First-principles data

Ti_C in Si2CN4 (#41) was studied in G0W0@r2SCAN + r2SCAN relaxation energies (remark: less sure for a partly filled d or f shell; a charge may not be stable; the carriers may be the host's own; the host's gap may be too narrow; not converged with the cell's size; not checked against measurements), where its (2+/+) thermodynamic transition level above the valence band edge equals 0.45 eV.
the first transition state in the aqueous cleavage of the Si-O bond of Si(CH3)3-OH (a cluster model of a low-k organosilicate) by OH⁻ (3 further explicit waters, etchant at 1 mol/L, associative path; at this point: Si-O forms) was studied in B3LYP-D4/C-PCM, where its Si–O_LG distance (LG: leaving group) equals 1.762 angstrom, its magnitude of the imaginary frequency ν‡ equals 116 1/cm, its silicon–oxygen separation along the forming bond equals 2.339 angstrom and its ∠(forming bond, bond to LG) equals 175 deg.
a 5-atom Ti cluster on the bare GaN(10-10) surface (most stable configuration found, no reaction with the surface) was studied in r2SCAN+rVV10 (remark: this method missed its lab check; the intact adatom is only metastable; rests on an intact structure that is metastable against reacting with the surface), where its energy released per atom when isolated adatoms aggregate into the cluster (positive if exothermic) equals -0.04 eV.
Within r2SCAN+rVV10, layered hexagonal phase of GaN containing zinc at 12.5% and germanium at 12.5% of the cation sites, constrained to stay flat (fully relaxed, single Ga36Zn6Ge6N48 SQS) is found to have a mean Bader net atomic charge on gallium of 1.70 e, a mean Bader net atomic charge on germanium of 2.11 e, a mean Bader net atomic charge on zinc of 1.15 e and a mean Bader net atomic charge on nitrogen of -1.68 e.
Within r2SCAN ΔSCF, an amorphous multicomponent oxide with In, Ga and Zn cations in a mole ratio of 3:2:1 (defect-free, melt-quenched sample 4) (remark: such values missed their lab check; a learned potential made the glass) is found to have a change in the average core-level separation Eb(O 1s) − Eb(In 3d) compared with the In2O3 crystal of 0.11 eV, a shift in the mean binding-energy separation (O 1s minus Ga 2p) with respect to crystalline β-Ga2O3 of -0.41 eV and a change in the average core-level separation Eb(O 1s) − Eb(Zn 2p) compared with the ZnO crystal of -0.38 eV.
single Pb atom on freestanding pristine monolayer PtS2 in the 1T phase (relaxed adsorption geometry) was studied in r2SCAN+rVV10 (remark: the spin state depends on the k-mesh), where its Hirshfeld magnetic moment of Pb equals 0.00 μ_B and its net magnetic moment (spin) equals 0.0 μ_B.
An O atom (neighbours Ga at 1.82 Å (which has 4 O), Zn at 1.91 Å (4 O), In at 2.08 Å (4 O); 3.29 Å from the defect) at an O vacancy holding two H (charge 0; as two H on metals; the missing O was bonded to 4 Zn; nearest metals Zn at 1.8 Å, Zn at 2.1 Å, Zn at 2.4 Å, Zn at 2.8 Å and Ga at 3.4 Å) in amorphous multicomponent oxide with In, Ga and Zn cations in a mole ratio of 1:3:6 was studied in HSE06 on r2SCAN geometries (remark: such values missed their lab check; a learned potential made the glass), where its ¹⁷O quadrupole coupling C_Q (eQV_zz/h) equals 5.34 MHz and its EFG asymmetry parameter η equals 0.13.
Random substitution of nickel by copper in NiSi (#62) (3.1 defects per 100 lattice sites, i.e. 6% of the Ni sublattice) was studied in PBEsol, where its minimum interatomic distance r_min for Cu-Cu pairs equals 2.64 angstrom, its minimum Cu–Ni nearest-neighbor distance equals 2.60 angstrom, its minimum Cu–Si nearest-neighbor distance equals 2.30 angstrom, its minimum interatomic distance r_min for Ni-Ni pairs equals 2.60 angstrom, its minimum Ni–Si nearest-neighbor distance equals 2.23 angstrom and its minimum interatomic distance r_min for Si-Si pairs equals 2.56 angstrom.
Within ωB97M-V//ωB97X-D3(BJ), the gas-phase dissociative electron attachment e⁻ + Sb(tBu)Cl2 → Sb(tBu)Cl + Cl⁻ (remark: not checked against measurements) is found to have a thermochemical onset at 0 K of -0.09 eV.
a single Al self-adatom on Al(111) under 3% biaxial tension was studied in transition-state theory on PBEsol with r2SCAN+rVV10's prefactor (remark: not checked against measurements; only a scale, as the barrier is under 3 kT), where its surface-diffusion hop rate per path, lowest-barrier direction, 25 °C equals 6.3e+11 s⁻¹, its surface-diffusion hop rate per path, lowest-barrier direction, 100 °C equals 9.1e+11 s⁻¹, its surface-diffusion hop rate per path, lowest-barrier direction, 250 °C equals 1.4e+12 s⁻¹ and its surface-diffusion hop rate per path, lowest-barrier direction, 400 °C equals 1.8e+12 s⁻¹.
Within r²SCAN, an O atom (bonded to 4 Ga; to 3 Ga without the defect; 2.36 Å from the defect) at interstitial H (charge -1; as H on metal; nearest metals Ga at 1.7 Å, Ga at 1.8 Å, Ga at 2.6 Å, Ga at 2.9 Å and Ga at 3.2 Å) in amorphous Ga2O3 (remark: such values missed their lab check; a learned potential made the glass; usually not the lowest form at this charge) is found to have a ¹⁷O quadrupole coupling C_Q (eQV_zz/h) of 5.22 MHz and an EFG asymmetry parameter η of 0.52.
Within r2SCAN ΔSCF on r2SCAN+rVV10 geometries, a Hf atom (in C6H18HfN3; bonded to 3 N, and to 3 O of the surface) of the adsorbed product of the step O-H* + Hf(NMe2)4 → O-Hf(NMe2)3* + HNMe2 on surface-hydroxylated m-ZrO2(001) (7.5 OH_br/nm²) (0.93 nm⁻² coverage) (remark: its lab check passed, but had no case like this; its calibration, in a metal, may not carry over; the product may have lower forms; less sure for a transition metal in a compound) is found to have a Hf 4f7/2 core ionization energy (relative to the vacuum level of the surface with no adsorbate, calibrated using one experimental peak) of 20.42 eV.